Calculated properties

GdV6Sn6 in P6/mmm
functional: DFT (r2SCAN)
average Bader charge of Gd: 1.41 e
average Bader charge of V: 0.55 e
average Bader charge of Sn: -0.79 e

ScMgAuAl in F-43m
functional: DFT (r2SCAN)
average Bader charge of Sc: 1.47 e
average Bader charge of Mg: 1.58 e
average Bader charge of Au: -2.17 e
average Bader charge of Al: -0.87 e